## SnGe2SSe2 (P3m1)
PET-OMat-S (machine-learned potential) results
E_f: -0.28 eV atom⁻¹

## VTe2 (R3m), sheet, 1 layer
SevenNet-0 (machine-learned potential) results
remark: doubtful: it includes the strain energy of another functional's geometry
E_f: -0.31 eV atom⁻¹

## Ba2Au6Tl5In (Pm)
TM results
remark: doubtful: it includes the strain energy of another functional's geometry
E_f: -0.29 eV atom⁻¹

## Sn2ZnO3 (Pmmn)
r2SCAN results
remark: doubtful: it includes the strain energy of another functional's geometry
E_f: -1.35 eV atom⁻¹

## PtAg4 (I4/m)
r2SCAN+D3(BJ) results
E_f: -0.02 eV atom⁻¹

## Ti4C2AsP (P-6m2)
r2SCAN+SOC results
E_f: -1.11 eV atom⁻¹

## ordered Ta0.6Nb0.4W (P2/m)
HSE06 results
remark: doubtful: it includes the strain energy of another functional's geometry
E_f: -0.05 eV atom⁻¹

## ordered GaSe0.5S0.5 (R3m), nanosheet, number of layers: 1
LDA results
E_f: -0.60 eV atom⁻¹

## Rb2Ag2CdHgSe4 (C222)
PBEsol results
E_f: -0.57 eV atom⁻¹

## Pd4AgHg2 (Immm)
SevenNet-l3i5 (machine-learned potential) results
E_f: -0.15 eV atom⁻¹

## Hf6TiMnPd4 (I4mm)
SOGGA results
remark: not the ground state; doubtful: it includes the strain energy of another functional's geometry
E_f: -0.40 eV atom⁻¹

## Pt3SSe3Te2 (Cm)
PBEsol results
E_f: -0.39 eV atom⁻¹

## Cd2ZnS3 (Pmn2_1)
r2SCAN results
E_f: -0.87 eV atom⁻¹

## Ba3As2S8 (P-3m1)
HSE06 results
E_f: -1.21 eV atom⁻¹

## orthorhombic Ba2SiO4
HSE06 results
E_f: -3.09 eV atom⁻¹
experiment: formation enthalpy = -549.03 kcal/mol (298 K)

## B5PAs2Sb2 (Imm2)
PET-OMat-S (machine-learned potential) results
E_f: 0.16 eV atom⁻¹